[DD-PBE0 on HSE06 geometries] cubic In2O3, substitutional Br impurity at the O site (Br_O), charge +2, spin 1/2, about C1 symmetry, nucleus: Br with 1 O at 2.36 Å and 4 In at 2.48 to 2.97 Å, part of the defect, 2.36 Å from the atom with the most spin (remark: the isotropic part lacks core polarization): isotropic ⁷⁹Br hyperfine coupling a = 391 MHz, axial ⁷⁹Br hyperfine coupling b (A∥ = a + 2b) = 212 MHz